With r2SCAN+D3(BJ)-ATM, we obtain for NbIn2LiO6 (space group R3) a ⟨ε_∞⟩ of 4.293, a long-wavelength refractive index n_∞ averaged over polarisation directions of 2.072 and a birefringence (n_e − n_o) of -0.093.